Computed values

| Formula | Symmetry | Case | Method | Remark | Result |
|---|---|---|---|---|---|
| TiAlN2 | I41/amd | chromium interstitial migration, ordered alloy | optB86b-vdW on r2SCAN geometries | - | magnetic moment of Cr (at the transition state) 0 μB |
| monoclinic ZrO2 | - | lead at the zirconium position, charge +1, spin 1/2, about C1 symmetry, nucleus: Zr with 7 O at 2.08 to 2.23 Å, 2.08 Å from the atom with the most spin | HSE06 | - | quadrupole coupling eQVzz/h of ⁹¹Zr -34.7 MHz; field-gradient asymmetry η 0.72; net spin on the atom (in its Voronoi cell) -0.020 electrons; net s spin on the atom (in its PAW sphere) -0.003 electrons; net p spin on the atom (in its PAW sphere) -0.001 electrons; net d spin on the atom (in its PAW sphere) -0.015 electrons |
| hydroxylated α-cristobalite SiO2(101) (single silanols, 4.9 OH/nm²) | - | Al atom (in CH6AlN2; bonded to N and C, and to 2 O of the surface) of the adsorbed product of the step O-AlMe2* + N2H4 → O-AlMe(NHNH2)* + CH4 (earlier: AlMe3 monomer binds at O-H and loses Me as CH4), surface concentration Γ = 0.61 nm⁻² | r2SCAN ΔSCF on r2SCAN+rVV10 geometries | not checked against measurements; the product may have lower forms | core-level Al 2p3/2 binding-energy shift (relative to Al bonded to 3 C in gaseous AlMe3) 0.26 eV; initial-state part of the Al 2p3/2 shift (relative to Al bonded to 3 C in gaseous AlMe3) 0.91 eV; final-state (screening) part of the Al 2p3/2 shift (relative to Al bonded to 3 C in gaseous AlMe3) -0.65 eV |
| the transition state for diffusion of N into the Si-terminated ZrSi2(021) surface | - | axes c < a < b, the most weakly bound atom of an adsorbed layer of 9.8 N atoms/nm² (6 per cell), with the others left on the surface, between its most stable site on the surface and that up to 2.58 Å deep | rev-vdW-DF2 | the layer reconstructs the surface, and other reconstructions may be lower | largest displacement of a host atom (in the cell, from all its N atoms together) 1.18 Å; strain energy of the host lattice (in the cell, from all its N atoms together) 5.31 eV |
| germanium (100) surface in the 2×1 reconstruction with one iodine atom at each end of every dimer | - | etch step (*Ge)2(*GeI)GeI + HI(g) → (*Ge)(*GeI)GeI2 + *GeH (HI breaking the Ge-Ge back bond), 1.28 nm² supercell | r2SCAN+rVV10 | - | length of the new Ge-I bond in the product 2.57 Å; length of the new Ge-H bond in the product 1.55 Å |
| Ga replacing Hf near the interface of an amorphous HfO2 layer on amorphous In3GaZn2O8 | - | 1.2 Å from interface 2 in a-HfO2, coordinated by 6 O | r2SCAN | one site in one model; involves a charge at which the stack's own anions bond to each other; the same calculation in HSE06 missed its lab check | effective correlation energy U (charge 0) -0.46 eV |
| Be substituting for Ru in amorphous Ru50Zr50 | - | site-averaged | PBEsol on r2SCAN geometries | not checked against measurements; a learned potential made the glass; sites were chosen for an easy hop of the host's atom | binding energy to a neighbouring Ru vacancy (positive if they attract) -0.17 eV; barrier to hop into a neighbouring Ru vacancy 1.33 eV |
| amorphous indium gallium zinc oxide with an atomic ratio of In:Ga:Zn = 1:4:1 | - | O atom (bonded to 2 Ga and 1 Zn; 3.50 Å from the defect) at interstitial H (charge +1; as a hydroxyl; nearest metals Ga at 2.4 Å, Ga at 2.6 Å, In at 2.6 Å, Zn at 2.8 Å and In at 3.3 Å) | r2SCAN | not checked against measurements; a learned potential made the glass; includes a lasting rearrangement of the glass; without the cell's charged background, about 0.2 eV higher per unit of positive charge; with the core hole its sign may differ | initial-state O 1s binding-energy shift (relative to its element's mean in the defect-free film) 0.00 eV; initial-state O 1s binding-energy shift (relative to the same atom without the defect) 0.30 eV |
| Si | - | complex of a substitutional gallium atom and a substitutional selenium atom, charge 0, spin 1/2, about C3v symmetry, nucleus: Ga with 3 Si at 2.38 Å and 1 Se at 2.63 Å, part of the defect, 4.11 Å from the atom with the most spin | PBEsol on HSE06 geometries | probably depends on the cell's size; the isotropic part lacks core polarization | isotropic ⁶⁹Ga hyperfine coupling a 8.85 MHz; axial ⁶⁹Ga hyperfine coupling b (A∥ = a + 2b) 5.92 MHz |
| alpha-Al2O3 | - | complex of carbon at the oxygen position and yttrium at the aluminum position, charge 0, spin 1, about C1 symmetry, nucleus: O with 4 Al at 1.85 to 1.99 Å, 2.63 Å from the atom with the most spin | PBEsol on HSE06 geometries | - | isotropic ¹⁷O hyperfine coupling a -9.62 MHz; axial ¹⁷O hyperfine coupling b (A∥ = a + 2b) -4.76 MHz; quadrupole coupling eQVzz/h of ¹⁷O 2.22 MHz; net spin on the atom (in its Voronoi cell) 0.058 electrons |
| clean tungsten (110) surface | - | reaction SiH2* → SiH* + H* (further dissociation; following SiH4 → SiH3* + H* and then SiH3* → SiH2* + H*; the grafted Si is bonded to four W of the surface), surface cell area 1.13 nm² | r2SCAN+rVV10 | - | Si-H distance at the transition state (a bond that the reaction breaks) 1.93 Å; lower bound on the transition state's imaginary frequency 452 cm-1 |
| interstitial Rh in amorphous ZrSiO4 | - | lowest-energy site per supercell, averaged over supercells | DD-PBE0 on r2SCAN geometries | not checked against measurements; a learned potential made the glass | transition level above valence band (+3/+2) 2.52 eV; transition level above valence band (+2/+1) 3.27 eV; transition level above valence band (+1/0) 4.38 eV; transition level above valence band (0/-1) 4.92 eV |
| cubic BAs | F-43m | Cu on B's site, in its lowest form at each charge | r2SCAN | the spin is unsure; not checked against measurements | relaxation volume (charge 0) 11.3 Å³; slope of the formation energy with tensile biaxial strain in the (001) plane (charge 0, minimum over orientations) -191 meV/%; slope of the formation energy with tensile biaxial strain in the (001) plane (charge 0, maximum over orientations) -133 meV/%; slope of the formation energy with tensile strain under uniaxial stress along [110] (charge 0, minimum over orientations) -139 meV/%; slope of the formation energy with tensile strain under uniaxial stress along [110] (charge 0, maximum over orientations) -48 meV/% |
| the reactant complex of the gas-phase protolysis Ga(CH3)(NH2)2 + NH3 → Ga(NH2)3 + CH4 | - | singlet | ωB97M-V//ωB97X-D3(BJ) | not checked against measurements | enthalpy at 298 K relative to the separated reactants -56.8 kJ/mol |
| indium gallium oxide (amorphous, 1 In per 2 Ga) | - | In atom (bonded to 4 O and 1 H; to 5 O without the defect; 1.87 Å from the defect) at interstitial H (charge -1; as H on metal; nearest metals Ga at 1.6 Å, In at 1.9 Å, Ga at 2.9 Å, Ga at 3.3 Å and In at 3.6 Å) | HSE06 on r2SCAN geometries | such values missed their lab check, which had only other elements; a learned potential made the glass; usually not the lowest form at this charge | quadrupole coupling C_Q of ¹¹⁵In 226 MHz |
| indium zinc oxide (amorphous, 1 In per 1 Zn) | - | Zn atom (bonded to 3 O; to 4 O without the defect; 3.42 Å from the defect) at an O vacancy with one H 3.6 Å away (charge -1; as H on metal; the missing O was bonded to 1 In and 3 Zn; the metals nearest to the vacant site are In at 2.0 Å, Zn at 2.1 Å, In at 2.4 Å, In at 2.6 Å and Zn at 3.1 Å) | LAK on r2SCAN geometries | such values missed their lab check; a learned potential made the glass; it may ionize in a larger cell; metals trap two of the electrons, and in HSE06 such forms are almost never as stable as charge +1 | quadrupole coupling C_Q of ⁶⁷Zn 51.7 MHz |
| indium zinc oxide (amorphous, 1 In per 2 Zn) | - | Zn atom (bonded to 4 O; 2.63 Å from the defect) at interstitial H (charge -1; as a hydroxyl; nearest metals Zn at 2.2 Å, Zn at 2.2 Å, Zn at 2.6 Å, In at 2.7 Å and In at 2.9 Å) | HSE06 on r2SCAN geometries | such values missed their lab check; a learned potential made the glass; it may ionize in a larger cell; metals trap two of the electrons, and in HSE06 such forms are almost never as stable as charge +1 | quadrupole coupling C_Q of ⁶⁷Zn -20.8 MHz |
| amorphous WO3 network | - | reaction W-O + H2S → W-SH + H-O of one molecule with one W-O bond, scission of a representative 1.93 Å bond, with 6 O around the attacked tungsten and 2 W subtending 109° at the leaving oxygen | r2SCAN on r2SCAN+rVV10 geometries | the same calculation in r2SCAN+rVV10 missed its lab check on reaction energies; a learned potential made the glass; its cells are open ones, with large voids; the search is unsure in glasses with a metal; the attacked bond doesn't fully break | reaction energy (from the free gas and the empty glass, negative if favourable) 0.39 eV |
| Cl:Si0.5Ge0.5(100)-2×1 with one terminal Cl on each of the two atoms of every dimer | - | one impact of a neutral 25 eV Kr atom, normal incidence at 0 K, aimed 0.1 Å off the highest Si, the path missing an Cl 1.9 Å above the top by 0.64 Å and a top-level Si by 0.10 Å, z measured downward from the host's highest atom, negative above it | r2SCAN molecular dynamics | one trajectory, not a mean | gain in potential energy (at 1.3 fs) -0.02 eV; gain in potential energy (at 9.8 fs) 0.06 eV; gain in potential energy (at 18.5 fs) 0.93 eV; gain in potential energy (at 27.5 fs) 5.20 eV; gain in potential energy (at 33.7 fs) 8.34 eV; gain in potential energy (at 40.4 fs) 6.89 eV |
| bare Mo(110) | - | band of the antisymmetric deformation of CH3 bonded to three Mo (mixed with the umbrella of CH3 bonded to three Mo; the lower in wavenumber of 2 such; one mode per cell) at the reacting site after the step Pt(MeCp)Me3 → Pt(MeCp)Me2* + Me*, 1.1 nm² cell | rev-vdW-DF2 | not checked against measurements; other bonds also changed, which the equation doesn't show; the product may have lower forms | infrared intensity (per cell, field normal to the surface) 2.1 km/mol |
| amorphous indium gallium zinc oxide with an atomic ratio of In:Ga:Zn = 5:1:3 | - | O atom (bonded to 2 In and 2 Zn; 3.98 Å from the defect) at interstitial H (charge -1; as a hydroxyl; nearest metals Zn at 2.6 Å, Zn at 2.6 Å, In at 2.6 Å, In at 2.6 Å and Ga at 2.7 Å) | r2SCAN | such values missed their lab check; a learned potential made the glass; metals trap two of the electrons, and in HSE06 such forms are almost never as stable as charge +1; includes a lasting rearrangement of the glass | quadrupole coupling C_Q of ¹⁷O 2.91 MHz; field-gradient asymmetry η 0.39 |
| the reaction CFO* → CF* + O* on Pt(111) | - | - | r2SCAN+rVV10//rev-vdW-DF2 | not checked against measurements | reaction energy (each species adsorbed separately) 0.21 eV |
| Ni3Al | Pm-3m | O atoms randomly occupying interstitial sites, 5.8 for every 100 sites of the host lattice, starting from ferromagnetic order | PBEsol | any ferromagnetism of this host is weak, and may not be real | density of states at the Fermi level 0.96 states/(eV atom) |
| gaseous RhH(chd) | - | name: (1,3-cyclohexadiene)hydridorhodium | G0W0@ωB97X-D3(BJ)//ωB97X-D3(BJ) | not checked against measurements | binding energy of occupied level 7 (counted from the highest, with levels of like energy grouped) 12.2 eV; binding energy of occupied level 8 (counted from the highest, with levels of like energy grouped) 12.4 eV; binding energy of occupied level 9 (counted from the highest, with levels of like energy grouped) 13.1 eV; binding energy of occupied level 10 (counted from the highest, with levels of like energy grouped) 14.3 eV; binding energy of occupied level 11 (counted from the highest, with levels of like energy grouped) 14.6 eV; binding energy of occupied level 12 (counted from the highest, with levels of like energy grouped) 15.7 eV |
| CH2C(O)CHCC* → CHC(O)CHCC* + H* on Al/Ru-terminated RuAl(110) | - | - | rev-vdW-DF2 | this method missed its lab check | activation barrier from the adsorbed reactant 0.76 eV |
| aqueous oxidation of the Si-Sb bond of SiH2(OH)-SbH2 (a cluster model of antimony-doped silicon) by H2O2 with HCl | - | nonconcerted oxidation, 3 additional explicit H₂O, 1 M preformed etchant complex | LC-ωPBE-D3(BJ)/SMD//B3LYP-D4 | this method missed its lab check | Gibbs energy barrier at 25 °C (largest rise from the reactants or any minimum reached first) 113.6 kJ/mol; log10 of the Eyring rate per bond in s⁻¹ (25 °C, 1 mol/L of preassociated etchant) -7.1 |
| GaN | - | complex of fluorine at the nitrogen position and germanium at the gallium position, N↑ − N↓ equivalent to 1 μB at q = +2 and 0 μB at q = +1 | HISS | one charge is never the lowest (negative U); the pair isn't bound at some charges; from an extrapolated curve; such barriers missed their lab check, and real ones can be far lower | classical capture barrier from the configuration-coordinate curves (electron capture at charge +2) 0.31 eV |
| wurtzite BeO | P63mc | complex of fluorine at the oxygen position and lithium at the beryllium position, most stable geometry for each charge state | HSE06 | the pair may not be bound; not checked against measurements | change in formation energy at a hydrostatic volume change of -1.5% (charge -2, Fermi level at the valence band top) 315 meV; change in formation energy at a hydrostatic volume change of +1.5% (charge -2, Fermi level at the valence band top) -316 meV; change in formation energy at -2% biaxial strain in the (001) plane (charge -2, Fermi level at the valence band top) 384 meV; change in formation energy at +2% biaxial strain in the (001) plane (charge -2, Fermi level at the valence band top) -795 meV; change in formation energy at -1% strain under uniaxial stress along [100] in the most favourable orientation (charge -2, Fermi level at the valence band top) 59 meV; change in formation energy at +1% strain under uniaxial stress along [100] in the most favourable orientation (charge -2, Fermi level at the valence band top) -169 meV |
| Ta2Si | I4/mcm | isolated [110] wire in vacuum, 0.84 nm in diameter,, 30 atoms per unit cell, composition Ta20Si10 | PBEsol + non-self-consistent spin-orbit coupling on rescaled r2SCAN geometries | partly reconstructed from the ideal cut; run without spin, though it may be magnetic | density of states at the Fermi level 0.752 states/(eV atom) |
| hydroxylated hexagonal La2O3(0001) surface at a coverage of 10.0 OH nm⁻² | - | C atom (in C6H17HfN2O; bonded to 3 H and C; one of 2 alike) of the adsorbed product of the step O-Hf(NEtMe)3* + H2O → O-Hf(NEtMe)2(OH)* + HNEtMe (earlier: Hf(NEtMe)4 binds at O-H and loses NEtMe as HNEtMe), surface concentration Γ = 0.83 nm⁻² | HSE06 ΔSCF on r2SCAN+rVV10 geometries | its lab check passed, but had no case like this; one of several forms of this termination; the surface is metastable, as it has a lower form; the product may have lower forms; a little less sure, as it converged slowly | core-level C 1s binding energy (from the vacuum level of the adsorbate-free surface, calibrated to one measured line) 288.75 eV |
| GaAl3P4 | P-43m | chromium at the aluminum position, ordered alloy | r2SCAN | - | distance from the Cr atom to its nearest neighbour, P (charge +1) 2.32 Å; displacement of the Cr atom from the lattice site (charge +1) 0.02 Å; distance from the Cr atom to its nearest neighbour, P (charge 0) 2.37 Å; displacement of the Cr atom from the lattice site (charge 0) 0.08 Å; distance from the Cr atom to its nearest neighbour, P (charge -1) 2.40 Å; displacement of the Cr atom from the lattice site (charge -1) 0.01 Å |
| Ni2Al3 | P-3m1 | interstitial phosphorus, ground-state site, P source: PH3, by-product: H2 | r2SCAN+rVV10 on rescaled r2SCAN geometries | not checked against measurements | solution energy (without zero-point energy) 0.64 eV; solution energy (with zero-point energy from r2SCAN) 0.45 eV |